Sr2Cu3InSn4 (space group P-4m2) by r²SCAN → real part ε$_{1}$ of the complex permittivity for 633 nm light 5.7, imaginary relative permittivity (2nk) at 633 nm 19
SrAuIn$_{2}$Ge (space group I4mm) by r²SCAN (remark: metallic, and in good metals electrons carry most of the heat) → electronic thermal conductivity κ$_{e}$ at 300 K estimated using the Wiedemann-Franz law 41 W/mK, Pugh's ductility index (B/G) 2.41, longitudinal speed of sound 3.44 km s⁻¹, v$_{t}$ 1.78 km s⁻¹, mean sound velocity v$_{m}$ 1.99 km s⁻¹, Debye temperature θ$_{D}$ 204 K, minimum lattice thermal conductivity 0.46 W/mK
K2NiCl2F2 (space group C2/m) by r2SCAN+U → electron effective mass along [010] 2.4 m_0, m$_{e}$*[001] 8.6 m_0
Nb4CAs2 (space group Pbam) by r²SCAN → Bader volume averaged over Nb sites 14.6 Å^3, Bader volume averaged over C sites 11.7 Å^3, Bader volume averaged over As sites 21.0 Å^3
HfZr3Ni2 (space group Fmm2) by r²SCAN → Bader volume averaged over Hf sites 19.1 Å^3, Bader volume averaged over Zr sites 17.9 Å^3, Bader volume averaged over Ni sites 18.1 Å^3
Sc$_{3}$Ni$_{8}$Sb (space group R3m) by r²SCAN → net spin moment 0.00 μ_B/atom
MgZrZn2 (space group P4/mmm) by r²SCAN → NN Mg–Zn separation 2.86 Å, NN Zr–Zn separation 2.86 Å
RhSnIrO$_{6}$ (space group P4$_{2}$nm) by r²SCAN → size of the spin moment per iridium atom with spin-orbit interaction included 0.48 μB